Simulation summary

Calculations on a neutral In-on-Sb antisite (next to 3 Ga and 1 In) in In3Ga2As3Sb2 (Cm) (30-atom cell, from the pure elements) with DFT-LDA (remark: doubtful: it includes the strain energy of another functional's geometry) yield a defect formation energy of 1.48 eV.